Formula, System, Theory, Remark, net growth per cycle (GPC) of Ir at 100 °C [atoms/nm²], net growth per cycle (GPC) of Ir at 200 °C [atoms/nm²], net growth per cycle (GPC) of Ir at 300 °C [atoms/nm²]
IrF6/H2 thermal ALD process for Ir on Ir(100), "doses: 10 Pa for 2 s then 100 Pa for 10 s, with 5 s purges", a mean-field microkinetic model on optB88-vdW//rev-vdW-DF2 (worse than guessing on published processes), "this model missed its lab check; no growth of Ir; that may be false, as this functional puts deposition too far uphill", 0.00, 0.00, -0.046